Computed values

formula & case & functional & remark & number of contacts per unit area between film O and electrode Rh atoms [per nm²] & minimum distance between O in the film and Rh in the electrode [Å] & average length of interfacial contacts between O atoms of the film and Rh atoms of the electrode [Å] & number of contacts per unit area between film Zr and electrode Rh atoms [per nm²] & minimum distance between Zr in the film and Rh in the electrode [Å] & average length of interfacial contacts between Zr atoms of the film and Rh atoms of the electrode [Å] \\
\hline
polar o-phase (Pca21) Hf0.5Zr0.5O2 (111) layer between two grounded Rh (111) contacts & 6 cation planes thick, ordered alloy, fcc Rh strained to fit the film, abrupt single-domain model, polarization counted from cubic fluorite, with 1/2 H added for each outermost cation at its top interface, polarized away from the top interface, at the interface that the polarization points toward & r²SCAN+rVV10 & not checked against measurements & 6.6 & 2.01 & 2.06 & 17.7 & 2.87 & 3.36 \\